Simulation summary

At the GGA-PBEsol level, CoPd(11-20) (P-6m2) (5.3 Å film) shows a density of states within about 0.2 eV of the Fermi level of 1.374 states/eV per atom, a spin polarisation near the Fermi level of -77.45 % and a largest spin moment on one atom of 2.016 μB.

According to GGA-PBEsol, Y2Al3As2(001) (C2/m) (14.0 Å film) has a density of states within about 0.2 eV of the Fermi level of 0.338 states/eV per atom.

At the GGA-PBE level, La3Pb7(100) (Cmmm) (7.1 Å film) (remark: doubtful) shows a density of states within about 0.2 eV of the Fermi level of 0.692 states/eV per atom.

At the GGA-PBE level, AgO(101) (P42/mmc) (5.6 Å film) shows a density of states within about 0.2 eV of the Fermi level of 0.468 states/eV per atom.

At the r²SCAN level, the (111) surface of L12 ScPt3 (Pm-3m) (6.9 Å film) shows a density of states within about 0.2 eV of the Fermi level of 0.880 states/eV per atom.

At the GGA-PBE level, WTiO4(100) (I-4m2) (7.8 Å film) (remark: doubtful) shows a density of states within about 0.2 eV of the Fermi level of 0.125 states/eV per atom.

According to PBE+D3(BJ), an ultrathin sheet of HfSnTe3S (Pm) (1 layer) (remark: doubtful) has a density of states within about 0.2 eV of the Fermi level of 0.248 states/eV per atom.

At the GGA-PBEsol level, W3Mo2 (C2/m) shows a density of states within about 0.2 eV of the Fermi level of 0.519 states/eV per atom.

At the GGA-PBEsol level, L10 NiPd (P4/mmm) shows a density of states within about 0.2 eV of the Fermi level of 1.608 states/eV per atom, a mean Fermi velocity of 2.915 10⁵ m/s, a spin polarisation near the Fermi level of -73.16 %, a shear modulus (Hill average) of 82.76 GPa, a Young's modulus (Hill average) of 219.5 GPa and an elastic constant C11 of 322.2 GPa.

According to GGA-PBE, the (11-20) surface of HfNbCN (R3m) (8.0 Å film) (remark: doubtful) has a density of states within about 0.2 eV of the Fermi level of 0.436 states/eV per atom.

At the RPBE level, C40 NbSi2(0001) (11.0 Å film) shows a density of states within about 0.2 eV of the Fermi level of 0.790 states/eV per atom.

At the WC level, MnCo(11-20) (P-6m2) (4.9 Å film) (remark: doubtful) shows a density of states within about 0.2 eV of the Fermi level of 1.934 states/eV per atom.

According to GGA-PBEsol, InCu3O2 (R-3m) has a density of states within about 0.2 eV of the Fermi level of 0.078 states/eV per atom, a shear modulus (Hill average) of 9.62 GPa, a Young's modulus (Hill average) of 27.35 GPa, an elastic constant C11 of 75.89 GPa, an elastic constant C12 of 40.56 GPa and an elastic constant C13 of 52.30 GPa.

According to r2SCAN+rVV10, a sheet of TaMoS4 (Pmmn) (1 layer) has a density of states within about 0.2 eV of the Fermi level of 0.372 states/eV per atom.

According to GGA-PBE, C54 TiSi2(100) (4.8 Å film) has a density of states within about 0.2 eV of the Fermi level of 0.633 states/eV per atom.

At the GGA-PBE level, L11 CoPt(11-20) (R-3m) (5.4 Å film) shows a density of states within about 0.2 eV of the Fermi level of 1.309 states/eV per atom, a spin polarisation near the Fermi level of -70.84 % and a largest spin moment on one atom of 2.049 μB.

At the GGA-PBE level, a (001) slab of YSb (about 9 Å thick, with Sc for the outermost Y) (remark: doubtful) shows a density of states within about 0.2 eV of the Fermi level of 0.152 states/eV per atom.

According to PBE+D3(BJ), Ag(111) (11.7 Å film) has a density of states within about 0.2 eV of the Fermi level of 0.280 states/eV per atom.

According to LDA, a (110) slab of TiTaSi4 (about 8 Å thick (on the ordered crystal's own axes)) has a density of states within about 0.2 eV of the Fermi level of 0.555 states/eV per atom.

At the optB88-vdW level, VSnSe4 (P2/m) shows a density of states within about 0.2 eV of the Fermi level of 0.572 states/eV per atom, a spin polarisation near the Fermi level of 42.16 % and a largest spin moment on one atom of 0.823 μB.

According to GGA-PBE, TaWMo (Fmm2) has a density of states within about 0.2 eV of the Fermi level of 0.475 states/eV per atom and a mean Fermi velocity of 7.709 10⁵ m/s.

According to GGA-PBEsol, ZrTiNbN3(010) (Imm2) (6.6 Å film) has a density of states within about 0.2 eV of the Fermi level of 0.357 states/eV per atom.

At the GGA-PBEsol level, the (0001) surface of Mn3Ir (P63/mmc) (8.0 Å film) (remark: doubtful) shows a density of states within about 0.2 eV of the Fermi level of 1.175 states/eV per atom.

According to GGA-PBE, CeCo2Si2 (I4/mmm) (remark: doubtful) has a density of states within about 0.2 eV of the Fermi level of 1.177 states/eV per atom.